DFT results

Q: What does r2SCAN+U give for monoclinic Co3LiNa4O8 (C2/m, no. 12)?
A: The effective electron mass in the b direction is 1.1 mₑ, the effective mass of electrons at an angle of 4° to the crystallographic c axis is 2.4 mₑ and the electron effective mass at 4° from the normal to the bc plane is 9.2 mₑ.

Task: estimate the r²SCAN result for Ag(O2)F (C2221).
Answer: silver electric field gradient (V_zz) 8.47 ×10²¹ V/m², η_Q(Ag) 0.81, oxygen electric field gradient (V_zz) 16.4 ×10²¹ V/m², η_Q(O) 0.24, O quadrupolar coupling constant C_Q (absolute value) 10.2 MHz and highest O NQR frequency 3.01 MHz

Task: estimate the r²SCAN result for CuMgF5 (Immm).
Answer: separation of the two highest valence bands in the VBM spin channel 0.03 eV

Q: What does r2SCAN+U+rVV10 give for monoclinic FeO6Se2Tl2 (C2/m, no. 12)?
A: The V/N is 16 A^3/atom.

Task: estimate the r²SCAN result for orthorhombic Ca3InP3 (Pnma, no. 62).
Answer: mean net atomic charge of Ca from Bader analysis 1.44 e, mean net atomic charge of In from Bader analysis 0.74 e and mean net atomic charge of P from Bader analysis -1.69 e

Q: What does r²SCAN give for Ni2MnSi (P4/mmm)?
A: The average Bader volume of Ni is 11.6 Å^3, the average Bader volume of Mn is 9.8 Å^3 and the average Bader volume of Si is 12.7 Å^3.

Task: estimate the r²SCAN result for tetragonal C8KO8Y (P4/mcc, no. 124).
Answer: occupation n_3p per K atom 6.0, VBM-referenced center of mass of the occupied K 3p partial DOS -12.73 eV, occupation n_4d per Y atom 1.1, VBM-referenced center of mass of the occupied Y 4d partial DOS -5.46 eV, occupation n_2p per C atom 2.2 and VBM-referenced center of mass of the occupied C 2p partial DOS -6.44 eV

Task: estimate the r²SCAN result for LaGeSi (Imma).
Answer: plasma frequency 4.65 eV, rms electron group velocity at E_F 6.36 ×10⁵ m/s, bulk resistivity × electron mean free path 15.4 ×10⁻¹⁶ Ω m², min. plasma freq. 4.55 eV, Drude plasma energy (maximum over directions) 4.76 eV and ρλ product along the best axis 14.7 ×10⁻¹⁶ Ω m²